Formula, Symmetry, Theory, Onset of direct absorption at 1 per μm [eV], Calculated onset above band gap [eV], Onset of direct absorption at 10 per μm [eV], Direct absorption at 589 nm [per μm], Efficiency of an ideal solar cell 0.5 μm thick by direct absorption [%]
Ba2IF3, P-3m1, r²SCAN shifted to the HSE06 gap, 5.91, 0.01, 6.37, 0.00, 0.0
BaCu2O8P2, P-1, r²SCAN shifted to the HSE06 gap, 4.00, 0.03, 4.35, 0.00, 0.0